At the r²SCAN+rVV10 with HSE06 band edges level, HgCdTe<sub>2</sub> (001) [zincblende (100)]/magnesium bromide (0001) shows a valence offset (film less substrate) of 3.00 eV and a conduction offset (film less substrate) of -2.03 eV.
At the r²SCAN+rVV10 with HSE06 band edges level, NdSF (001)/strontium orthovanadate (0001) (remark: 4f levels left out) shows a valence offset (film less substrate) of 0.82 eV and a conduction offset (film less substrate) of -2.36 eV.
At the r²SCAN+rVV10 with HSE06 band edges level, copper indium telluride (001)/AgLaOS (001) shows a valence offset (film less substrate) of 0.73 eV and a conduction offset (film less substrate) of -0.83 eV.
At the r²SCAN+rVV10 with HSE06 band edges level, arsenic trisulfide (010)/GST (0001) shows a valence offset (film less substrate) of -1.41 eV and a conduction offset (film less substrate) of 0.97 eV.